Formula	Space group	Case	Theory	Remark	Result
WMoCo2Al4	Pmm2	+0.5% biaxial strain in the (001) plane	PET-OMat-S (machine-learned potential)	not the ground state	strain energy 0.476 meV/atom; average in-plane stress (σxx + σyy)/2 (tensile > 0) 1.109 GPa
CsRbO	F-43m	-0.5% biaxial strain in the (001) plane	r²SCAN	-	strain energy 0.397 meV/atom; average in-plane stress (σxx + σyy)/2 (tensile > 0) -0.362 GPa
Sn2Ge5Se7	C2/m	-2% uniaxial strain along [001]	PBEsol	-	strain energy 1.744 meV/atom; uniaxial tensile stress (negative in compression) -1.154 GPa
cubic Li3Bi	Fm-3m	-2.25% uniaxial strain along [111], other dimensions held	PBE+D3(BJ)	-	strain energy 2.955 meV/atom; uniaxial tensile stress (negative in compression) -2.454 GPa
trigonal titanium dioxide	P3₂21, no. 154	ε_biax = +1.6% in the (0001) plane	r²SCAN	-	strain energy 2.018 meV/atom; average in-plane stress (σxx + σyy)/2 (tensile > 0) 1.139 GPa
rhombohedral InGaSeTe	R3m, no. 160	ε_biax = +1% in the (0001) plane	PBE+D3(BJ)	-	strain energy 1.211 meV/atom; average in-plane stress (σxx + σyy)/2 (tensile > 0) 0.700 GPa
hexagonal WMo₃N₄	P-6m2, no. 187	shear strain of +2.25% between the [11-20] and [1-100] directions	PET-OMAD-S (machine-learned potential)	-	strain energy 2.446 meV/atom; shearing stress (τ) 3.641 GPa
orthorhombic Zr₄CN₃	Cmmm, no. 65	+1% strain applied along the [001] axis	PET-OMAD-S (machine-learned potential)	-	strain energy 1.067 meV/atom; uniaxial tensile stress (negative in compression) 2.986 GPa
tetragonal LaPd₂Ge₂	I4/mmm, no. 139	-4.5% [001] uniaxial strain, lateral dimensions fixed	SevenNet-l3i5 (machine-learned potential)	-	strain energy 18.69 meV/atom; uniaxial tensile stress (negative in compression) -7.103 GPa
gamma-pentaniobium trisilicide	-	ε_biax = -2% in the (11-20) plane	PBEsol	-	strain energy 15.19 meV/atom; average in-plane stress (σxx + σyy)/2 (tensile > 0) -7.589 GPa
tetragonal TiNiCuAl	P4mm, no. 99	ε_biax = -1.2% in the (001) plane	MACE-MPA-0 (machine-learned potential)	-	strain energy 1.506 meV/atom; average in-plane stress (σxx + σyy)/2 (tensile > 0) -1.544 GPa
rhombohedral carbon	R-3m, no. 166	ε_biax = +0.8% in the (0001) plane	GFN1-xTB (tight binding)	-	strain energy 4.997 meV/atom; average in-plane stress (σxx + σyy)/2 (tensile > 0) 11.30 GPa
Mn3Co6Ga2Sn	P-3m1	-2.4% uniaxial strain along [0001]	CHGNet 0.3.0 (machine-learned potential)	-	strain energy 3.167 meV/atom; uniaxial tensile stress (negative in compression) -3.688 GPa
trigonal InAlSb₂	P3m1, no. 156	+1.5% strain applied along the [11-20] axis	PBEsol	-	strain energy 1.436 meV/atom; uniaxial tensile stress (negative in compression) 0.966 GPa
orthorhombic titanium monoselenide	Pnma, no. 62	+2.4% strain applied along the [100] axis	SevenNet-0 (machine-learned potential)	-	strain energy 2.079 meV/atom; uniaxial tensile stress (negative in compression) 1.677 GPa
CoPt2NiSi4	Pm	-3% biaxial strain in the (010) plane	r²SCAN	doubtful	strain energy 18.87 meV/atom
RuCo3Si4	R3	+2% biaxial strain in the (0001) plane	MACE-MPA-0 (machine-learned potential)	-	strain energy 10.96 meV/atom; average in-plane stress (σxx + σyy)/2 (tensile > 0) 7.427 GPa
tetragonal HfSi₅N₈	I-4, no. 82	+1.6% [001] uniaxial strain, lateral dimensions fixed	PET-MAD-S 1.6 (machine-learned potential)	-	strain energy 2.430 meV/atom; uniaxial tensile stress (negative in compression) 4.722 GPa
monoclinic Na₂H₃CO₄F	P2₁/m, no. 11	ε_biax = -1% in the (010) plane	PBEsol	-	strain energy 0.817 meV/atom; average in-plane stress (σxx + σyy)/2 (tensile > 0) -1.071 GPa
rhombohedral Fe₄GeSi₃	R3, no. 146	ε_biax = +2% in the (0001) plane	MACE-MPA-0 (machine-learned potential)	-	strain energy 9.917 meV/atom; average in-plane stress (σxx + σyy)/2 (tensile > 0) 6.729 GPa
trigonal InGaAs₂	P3m1, no. 156	ε_biax = -3% in the (10-10) plane, all other strains zero	PBE	-	strain energy 21.68 meV/atom; average in-plane stress (σxx + σyy)/2 (tensile > 0) -4.521 GPa
rhombohedral antimony telluride	R-3m, no. 166	+3% strain applied along the [11-20] axis	PET-OMat-S+D3(BJ) (machine-learned potential)	-	strain energy 2.514 meV/atom; uniaxial tensile stress (negative in compression) 0.792 GPa
orthorhombic In₂GaAs₃	Imm2, no. 44	ε_biax = +2% in the (001) plane	SevenNet-l3i5 (machine-learned potential)	-	strain energy 5.069 meV/atom; average in-plane stress (σxx + σyy)/2 (tensile > 0) 1.446 GPa
orthorhombic Ba₂ZnS₃	Pnma, no. 62	ε_biax = -1% in the (001) plane	PET-OMat-S (machine-learned potential)	-	strain energy 1.343 meV/atom; average in-plane stress (σxx + σyy)/2 (tensile > 0) -0.796 GPa
monoclinic Hf₂TiGeO₈	P2, no. 3	-0.75% strain applied along the [001] axis	r²SCAN	-	strain energy 0.323 meV/atom; uniaxial tensile stress (negative in compression) -0.940 GPa
monoclinic LiAg₃Cl₄	C2/m, no. 12	ε_biax = +1.5% in the (001) plane	PBE	-	strain energy 0.719 meV/atom; average in-plane stress (σxx + σyy)/2 (tensile > 0) 0.549 GPa
rhombohedral GeSi₄	R3m, no. 160	shear strain of +1.12% between the [11-20] and [1-100] directions	Tersoff (force field)	-	strain energy 0.470 meV/atom; shearing stress (τ) 0.656 GPa
rhombohedral HfTi₂V₂N₅	R3m, no. 160	ε_biax = -0.8% in the (0001) plane	SevenNet-l3i5 (machine-learned potential)	-	strain energy 1.745 meV/atom; average in-plane stress (σxx + σyy)/2 (tensile > 0) -3.574 GPa
rhombohedral BaSrHfZrO₆	R-3m, no. 166	+2% [1-100] uniaxial strain, lateral dimensions fixed	PBEsol	-	strain energy 4.801 meV/atom; uniaxial tensile stress (negative in compression) 5.626 GPa
zinc-blende gallium antimonide	F-43m, no. 216	ε_biax = +3% in the (001) plane, all other strains zero	PBE	-	strain energy 15.88 meV/atom; average in-plane stress (σxx + σyy)/2 (tensile > 0) 2.619 GPa
orthorhombic WMoSe₄	Pmma, no. 51	ε_biax = -0.5% in the (001) plane	r²SCAN+D3(BJ)	-	strain energy 0.416 meV/atom; average in-plane stress (σxx + σyy)/2 (tensile > 0) -0.659 GPa
orthorhombic PbAl₂ZrO₆	Imm2, no. 44	ε_biax = -4.5% in the (010) plane	PBEsol	-	strain energy 45.83 meV/atom; average in-plane stress (σxx + σyy)/2 (tensile > 0) -15.82 GPa